Computed values

Lu2Cu2In [P4/mbm, tetragonal] by r²SCAN -> free-carrier plasma energy without interband screening 4.53 eV, lowest bare plasma energy over all polarisations 3.71 eV, lowest plasmon energy 14.18 eV, plasmonic FOM (−Re ε/Im ε) at 633 nm 0.22, solar absorptance αs (opaque) 38 %, T_vis of a 10 nm film 32 %
Zr10Si3Sb3 [P-62m, hexagonal] by r²SCAN -> free-carrier plasma energy without interband screening 2.61 eV, lowest bare plasma energy over all polarisations 1.66 eV, lowest plasmon energy 17.37 eV, solar absorptance αs (opaque) 46 %, T_vis of a 10 nm film 26 %, hyperbolic bandwidth 0.00 eV